DFT results

The band of the Si-O stretch of OH bonded to Si (mixed with the bend of OH bonded to Si; motion of the slab's own bonds; the higher in wavenumber of 2 such; one mode per cell) at the reacting site before the step O-H* + SiMe2(NMe2)2 → O-SiMe(NMe2)2* + CH4 on amorphous SiO2 with 4.1 OH per nm² (1.5 nm² cell) was studied in rev-vdW-DF2 (remark: one small patch, and a learned potential made the glass), where its mean length of the stretching bonds equals 1.607 Å.